First-principles data

RPBE gives H2S/CoSi2(111), clean surface, Si-Co-Si trilayer termination (coverage 0.91 per nm², intact) (remark: at best metastable, as a reacted form is lower in r2SCAN+rVV10) a shortest bond from adsorbate S to surface Co of 2.28 Å.
r²SCAN on r²SCAN+rVV10 geometries gives a surface Ru atom (bonded to O and 9 Ru, and to Cl of the adsorbate; 1.1 Å below the adsorbate-free surface's top heavy atom; one of 5 alike) beside reacted Cl2 (split into 2 × Cl (on Ru)) on (2×2)-O_hcp/Ru(0001) at θ_O = 0.25 (coverage 0.99 per nm²) (remark: other products may be lower) a Bader charge of Ru (ground state) of 0.33 e, a Bader charge of Ru (with the core hole, counting its charge) of 0.01 e and a range of the initial-state Ru 3d5/2 shifts over the like atoms (highest less lowest) of 0.09 eV.
r²SCAN+rVV10 predicts that MgCp2 adsorbed on α-cristobalite SiO2(101) with 4.9 Si-CH3 per nm² (coverage 0.61 per nm², intact) (remark: not checked against measurements) has an adsorption energy (negative if bound) of -0.51 eV.
PBEsol on HSE06 geometries predicts that a Si dangling bond (backed by three Si, a model of the Pb1 centre) (charge +1; 1.4 Å into the Si from the interface; nearest its centre are Si at 0.0 Å, Si at 2.3 Å and Si at 2.3 Å) in a stack of (001)Si/SiO2 structure at 1.5% equibiaxial compressive strain (remark: atoms' shifts narrowly missed their lab check; one small model of the interface) has an initial-state Si 2p binding-energy shift caused by the defect (one atom 3.9 Å from the defect's centre, the higher in value of 2 sorts there) of 0.30 eV.
rev-vdW-DF2 gives interstitial C in the Rh(110) subsurface (1.6 C atoms/nm², most stable site up to 2.15 Å deep) a height of C above the clean surface's top atoms of -1.07 Å, a distance from C to the nearest Rh of 1.94 Å and a Bader charge of C of -0.48 e.
r²SCAN with a full core hole predicts that an O atom (neighbours Ga at 1.85 Å (which has 4 O), Ga at 1.88 Å (4 O), Ga at 1.92 Å (4 O); 2.38 Å from the defect) at an O vacancy (charge +2; the missing O was bonded to 3 Ga; nearest metals Ga at 2.4 Å, Ga at 2.4 Å, Ga at 3.0 Å, Ga at 3.2 Å and Ga at 3.5 Å) in Ga2O3 with an amorphous structure (1 eV broadening, energy scale calibrated to ZnO's measured peak) (remark: such values missed their lab check; a learned potential made the glass; includes a lasting rearrangement of the glass) has an onset of the O K-edge absorption (where the cross-section reaches 0.25 Mb) of 532.88 eV, a centroid of the O K-edge absorption (over 528 to 548 eV) of 538.87 eV, a peak energy of the O K-edge absorption (1st of 3 peaks) of 535.0 eV, a peak energy of the O K-edge absorption (2nd of 3 peaks) of 538.9 eV and a peak energy of the O K-edge absorption (3rd of 3 peaks) of 545.2 eV.
B2GP-PLYP-D3(BJ)//ωB97X-D3(BJ) gives the gas-phase dissociation Bi(NMe2)3 → Bi(NMe2)2 + NMe2 (remark: not checked against measurements) a bond dissociation energy at 0 K of 1.98 eV.
PBEsol on r²SCAN geometries gives Cu migration by the vacancy mechanism in MoP [P-6m2] (on Mo's site, paired with a vacancy of Mo) (remark: not checked against measurements; a structure wasn't relaxed in its final electronic state; a saddle isn't fully relaxed; activation energies built on it missed their lab check) a migration barrier (within the (001) plane) of 3.91 eV, a upper bound on the migration barrier (in all three dimensions) of 4.90 eV and a top of the highest hop in which the guest moves (above the lowest guest-vacancy pair) of 0.31 eV.
r²SCAN+rVV10 predicts that one N2 molecule in porous organosilicate glass (SiCOH) with two methyl groups to three Si (modelled as Si27C18O45H54) (at one cell's lowest site, centred 2.84 Å from the nearest atom of the undisturbed glass, closest contact N to H 2.73 Å, at rest) (remark: the glass is a bond-switching model) has a harmonic wavenumber of the guest with the glass held still (highest mode) of 2490 cm-1, a harmonic wavenumber of the guest with the glass held still (2nd highest mode) of 80 cm-1, a harmonic wavenumber of the guest with the glass held still (3rd highest mode) of 60 cm-1 and a harmonic wavenumber of the guest with the glass held still (4th highest mode) of 50 cm-1.
r2SCAN gives Si substituting for Sc at the Σ5 (310)[001] symmetric tilt grain boundary in L1_2-Al3Sc (substituting for Sc 2.4 Å from the boundary plane, one solute atom per 1.06 nm²) (remark: not checked against measurements; the solute relaxes over 1 Å off that site) a segregation energy from a substitutional site in bulk Al3Sc (negative if bound) of -1.15 eV.
HSE06 (partly with r²SCAN force constants) + T-matrix and Boltzmann transport predicts that Nb on the Mg site in MgO (neutral, 3 unpaired electrons, 1e20 defects/cm³) (remark: the same calculation in r2SCAN missed its lab check; leaves out scattering by the defect's spin or reorientation) has a lattice thermal conductivity at 300 K (with only the defect's mass change) of 45.3 W/(m K) and a lattice thermal conductivity at 300 K (with only the defect's force-constant change) of 48.1 W/(m K).
ωB97X-D3(BJ) predicts that the product complex of the gas-phase ligand exchange WBr5 + Si2H6 → WHBr4 + SiH3SiH2Br (doublet) has a W-Br distance (bond that the reaction breaks) of 2.78 Å, a W-Br Mayer bond order (bond that the reaction breaks) of 0.39, a Si-H distance (bond that the reaction breaks) of 2.59 Å, a Si-H Mayer bond order (bond that the reaction breaks) of 0.02, a W-H distance (bond that the reaction forms) of 1.68 Å and a W-H Mayer bond order (bond that the reaction forms) of 0.87.
r2SCAN predicts that Rh_Ta in a-Ir45Ta55 (mean over sites) (remark: this method missed its lab check; a learned potential made the glass; only 2 sites gave a value; sites were chosen for an easy hop of the host's atom) has an activation energy of the vacancy hop relative to Ta's own (barrier difference less binding) of 0.69 eV.
scalar-relativistic PBE0 gives an isolated system of one neutral helium atom and one neutral osmium atom (lowest electronic state found, head-on collision, by centre-of-mass energy) (remark: not checked against measurements) a distance of closest approach (at 300 eV) of 0.4737 Å, a distance of closest approach (at 1000 eV) of 0.3002 Å and a distance of closest approach (at 3000 eV) of 0.1841 Å.
HSE06 predicts that Si DB with N_2O backbonding near the Si2N2O/Si(001) interface (3.5 Å into the amorphous Si2N2O from interface 1, total charge 0, reaction: Si• + HCl → Si-Cl + H) (remark: one path at one site in one model; an end point may not be fully relaxed; more than one step, with one saddle converged; the path dips below its start; not checked against measurements) has a forward barrier of 0.31 eV.
scalar-relativistic r²SCAN gives an isolated system of one neutral germanium atom and one neutral cadmium atom (lowest electronic state found, spin-unrestricted) a net number of unpaired spins (0.8 Å apart) of 0.00, a net number of unpaired spins (0.9 Å apart) of 0.00, a net number of unpaired spins (1 Å apart) of 2, a net number of unpaired spins (1.1 Å apart) of 2, a net number of unpaired spins (1.2 Å apart) of 2 and a net number of unpaired spins (1.3 Å apart) of 2.